Simulation summary

compound; space group; case; functional; remark; computed energy gap [eV]; experiment
scandium indium gallium oxide ScInGa2O6; #146; under biaxial strain of +1.5% in the (0001) plane; HSEsol; -; 4.24; -
tin selenide SnSe2; #122; -; GW (G0W0@PBE); -; 1.87; SnSe2 (phase not stated): band gap = 1.0 eV (indirect, bulk)
mercury zinc telluride HgZnTe2; #115; -; WC; doubtful: the gap is so narrow that the bands may be crossed or inverted; 0.04; -
H4CaMgO4; #12; -; DFT-LDA; -; 3.87; -